First-principles data

MoF6/cubic TaN(100) adsorption system (bare surface, distorted), coverage 0.65 per nm², intact
functional: vdW-DF2
remark: the thin slab distorts; the surface is metastable, as it has a lower form; at best metastable, as a reacted form is lower in r2SCAN+rVV10
shortest adsorbate–surface F–Ta distance: 2.10 Å